Computed values

Calculations on AuNiRh₂Mg₄ (R3̄m) with SevenNet-0 (machine-learned potential) yield a stiffness matrix element C44 of 22.52 GPa, a ν (Hill average) of 0.383, a longitudinal sound velocity vl (polycrystalline) of 4.380 km/s, a polycrystalline transverse sound velocity of 1.909 km/s and a θD^el of 257.6 K.
With PBEsol, we obtain for InAl4P4As (R3m) an E_f of -0.5 eV per atom.
With r2SCAN+D3(BJ), we obtain for SnHf₃S₇Se (P3m1) a mean atomic volume of 23 Å3/atom.
With SevenNet-l3i5 (machine-learned potential), we obtain for Ni₅Co₃Ge₄ (P3m1) a minimum optical phonon frequency ω_min at the Γ point (imaginary modes negative) of 46.96 1/cm.
Calculations on C₄H₆N₄O₃S₂ (P1̄) with HISS yield a calculated bandgap energy of 5.0 eV.
Calculations on ordered Hf₀.₅Ti₀.₅PdGe₂ (P4mm) with HSE06 yield a calculated bandgap energy of 0.0 eV.
With LDA, we obtain for Ni₄Au₃ (C2/m) (remark: doubtful: it includes the strain energy of another functional's geometry) an E_f of 0.2 eV per atom.
With r²SCAN, we obtain for CrVO₂ (R3̄m) (remark: not the ground state; doubtful: it relaxed to a cell whose proportions differ from the given one's by over 8%) an electronic density of states near the Fermi level (within about 0.2 eV) of 0.384 states/eV per atom, an average Fermi velocity of 2.729 10⁵ m/s, a spin polarization near EF of 31.56 % and a largest atomic spin magnetic moment of 3.659 Bohr magnetons.
With HSE06, we obtain for C40 CrSi2 (P6222) (-1% uniaxial strain along [0001]) a calculated minimum direct band gap of 1.446 eV. When unstrained CrSi2 (P6222) is measured, the smallest direct gap is 0.67 eV (optical absorption).
With AK13, we obtain for C₃H₇PO₂ (P1̄) (under an applied pressure of 4 GPa) a CBM effective mass of 4.20 m_e.
With HSE06+D3(BJ), we obtain for C₁₄H₈S₆ (P2₁/c) (under an applied pressure of 4 GPa) (remark: doubtful: the cell isn't fully relaxed) a calculated minimum direct band gap of 1.826 eV and an orientationally averaged effective hole mass (harmonic average) of 1.598 m_e.
With PET-OMat-S (machine-learned potential), we obtain for CrTi5HfN7 (R3m) a minimum optical phonon frequency ω_min at the Γ point (imaginary modes negative) of 79.48 1/cm.
Calculations on monoclinic Cu₂SiS₃ (Cc) ((001) in-plane biaxial strain of +3%) with HSE12 yield a CBM effective mass of 0.26 m_e.
Calculations on InB₆N₄As₃ (Imm2) (lattice fixed to that of InB₆N₄P₃) with r²SCAN yield an electronic density of states near the Fermi level (within about 0.4 eV) of 0.065 states/eV per atom.
With r2SCAN+D3(BJ), we obtain for C₇H₃F₂N (P2₁/m) a calculated minimum direct band gap of 3.672 eV.
With BEEF-vdW, we obtain for MgInGaSiO6 (R3) an orientationally averaged effective hole mass (harmonic average) of 1.900 m_e.
Calculations on Al₃Cu₅Ir₄ (P3m1) with SOGGA yield an electronic density of states near the Fermi level (within about 0.4 eV) of 0.551 states/eV per atom.
Calculations on MgZnPbCrO6 (R3) with PBEsol+SOC (remark: doubtful) yield a CBM effective mass of 1.87 m_e.
Calculations on Ni₃Pt₃Co₂ (Pm) with r²SCAN yield an E_f of -0.1 eV per atom.
With PBEsol+DMFT, we obtain for TiAlAgTe₄ (I4̄) a calculated bandgap energy of 0.7 eV.
With r²SCAN, we obtain for ordered MgHfPt₂Sb₀.₅As₁.₅ (C2) an E_f of -0.9 eV per atom.
With SG4, we obtain for orthorhombic perovskite magnesium titanate a Hill-averaged shear modulus GH of 111.3 GPa, a modulus of elasticity (Hill average) of 280.2 GPa, a ν (Hill average) of 0.258, a longitudinal sound velocity vl (polycrystalline) of 9.149 km/s and a polycrystalline transverse sound velocity of 5.225 km/s. In the lab, MgTiO3 (ilmenite structure, R-3) shows a longitudinal speed of sound of 8.38 km/s (polycrystal) and a transverse speed of sound of 4.49 km/s (polycrystal).
Calculations on C₂H₂N₂S (Pnma) with r2SCAN+D3(BJ) (remark: without LO-TO splitting) yield a maximum zone-center phonon frequency (no LO-TO splitting) of 3493 1/cm.
With RS-DDH, we obtain for Pb2CdI6 (P-31m) a calculated bandgap energy of 3.3 eV.